First-principles data

When Na on C's site in C in Fd-3m (in its lowest form at each charge) is calculated with r²SCAN, the isotropic elastic dipole in charge state 0 (positive for lattice expansion) is 29.6 eV.
When interstitial Pd (Pdᵢ) in diamond cubic Si in Fd3̄m, No. 227 (minimum-energy configuration at every charge state) is calculated with DD-r²SCAN, the isotropic elastic dipole in charge state 0 (positive for lattice expansion) is 4.8 eV.
We ran r²SCAN on interstitial W in zinc-blende SiGe in F-43m (an ordered alloy, in its lowest form at each charge) (remark: not checked against measurements) and found that its isotropic elastic dipole in charge state 0 (positive for lattice expansion) is 2.7 eV.
When Ni on Cu's site in Cu in Fm-3m is calculated with GGA-PBEsol (remark: this method missed its lab check), the diagonal component of the isotropic elastic dipole tensor, P11 = P22 = P33 (positive for lattice expansion) is -1.3 eV.
We ran HSE06 on a Cu dopant on a Zn site (Cu_Zn) in zinc-blende ZnS (minimum-energy configuration at every charge state) (remark: not checked against measurements) and found that its elastic dipole P at charge -1, Fermi level at the valence band maximum, with Pij = P δij (positive for expansion of the host) is -1.9 eV.
We ran HSE06 on a Mg monovacancy (V_Mg) in periclase (MgO) (minimum-energy configuration at every charge state) (remark: not checked against measurements) and found that its elastic dipole P at charge -2, Fermi level at the valence band maximum, with Pij = P δij (positive for expansion of the host) is 4.9 eV.
When a Mo dopant on a Ni site (Mo_Ni) in B2 NiAl is calculated with RPBE (remark: not checked against measurements), the diagonal component of the isotropic elastic dipole tensor, P11 = P22 = P33 (positive for lattice expansion) is 7.5 eV.
We ran HSE06 on In at a substitutional site (In_Ge) in diamond-cubic Ge in Fd3̄m, No. 227 (minimum-energy configuration at every charge state) and found that its elastic dipole P at charge -1, Fermi level at the valence band maximum, with Pij = P δij (positive for expansion of the host) is 5.2 eV.
We ran RPBE on a P dopant on a Ni site (P_Ni) in fluorite-type NiSi₂ (remark: not checked against measurements) and found that its diagonal component of the isotropic elastic dipole tensor, P11 = P22 = P33 (positive for lattice expansion) is 7.9 eV.
We ran RPBE on interstitial F (Fᵢ) in Pt in Fm3̄m, No. 225 (in the lowest-lying minimum on its diffusion path) (remark: the same calculation in PBEsol missed its lab check) and found that its diagonal component of the isotropic elastic dipole tensor, P11 = P22 = P33 (positive for lattice expansion) is 25.4 eV.
When a Ga dopant on a Si site (Ga_Si) in fluorite-type CoSi₂ is calculated with GGA-PBEsol (remark: not checked against measurements), the diagonal component of the isotropic elastic dipole tensor, P11 = P22 = P33 (positive for lattice expansion) is 3.9 eV.
When interstitial He in Al in Fm-3m (in the lowest form on its migration path) is calculated with GGA-PBEsol (remark: a rival form or path lies close; this method missed its lab check), the diagonal component of the isotropic elastic dipole tensor, P11 = P22 = P33 (positive for lattice expansion) is 6.8 eV.